When cubic dimagnesium silicide is calculated with DFT (PBEsol), the longitudinal sound velocity vl (polycrystalline) is 7.644 km s⁻¹, the shear sound speed (polycrystalline) is 4.790 km s⁻¹ and the θD from the mean sound velocity is 568.6 K. Measurements on Mg2Si (Fm-3m) find a Debye temperature of 450 K (300 K).